ordered Hf₀.₅Ti₀.₅O₂ (space group Pc, no. 7) / DFT-PBE / average nearest-neighbor distance around Hf (CN = 7): 2.155 Å